{"compound": "monoclinic LaY7O12", "space_group": "C2/c", "system": "(011) surface plane", "method": "band alignment (HSE06, as a correction to r2SCAN)", "E_CBM − E_CBM(GaN) at the HSE06 level [eV]": 2.12, "valence-band discontinuity ΔE_v seen by holes from GaN (HSE06 hybrid functional) [eV]": 0.29, "HSE06 limiting barrier height from GaN at the most stable surface [eV]": 0.29}
{"compound": "monoclinic La2SiO5", "system": "(10-1) surface plane", "method": "band alignment (HSE06, as a correction to r2SCAN)", "E_CBM − E_CBM(GaN) at the HSE06 level [eV]": 2.49, "valence-band discontinuity ΔE_v seen by holes from GaN (HSE06 hybrid functional) [eV]": 0.52, "HSE06 limiting barrier height from GaN at the most stable surface [eV]": 0.52}
{"compound": "Ba3Mo2O9", "space_group": "R-3c", "system": "(01-12) surface", "method": "band alignment (HSE06, as a correction to r2SCAN)", "E_CBM − E_CBM(GaN) at the HSE06 level [eV]": 0.59, "valence-band discontinuity ΔE_v seen by holes from GaN (HSE06 hybrid functional) [eV]": 0.57, "HSE06 limiting barrier height from GaN at the most stable surface [eV]": 0.57}
{"compound": "zircon-type ScAsO4", "system": "(100) surface plane", "method": "band alignment (HSE06, as a correction to r2SCAN)", "E_CBM − E_CBM(GaN) at the HSE06 level [eV]": 0.02, "valence-band discontinuity ΔE_v seen by holes from GaN (HSE06 hybrid functional) [eV]": 2.87, "HSE06 limiting barrier height from GaN at the most stable surface [eV]": 0.02}
{"compound": "monoclinic BaSiO3", "space_group": "C2/c", "system": "(10-1) surface plane", "method": "band alignment (HSE06, as a correction to r2SCAN)", "E_CBM − E_CBM(GaN) at the HSE06 level [eV]": 2.09, "valence-band discontinuity ΔE_v seen by holes from GaN (HSE06 hybrid functional) [eV]": 0.98, "HSE06 limiting barrier height from GaN at the most stable surface [eV]": 0.98}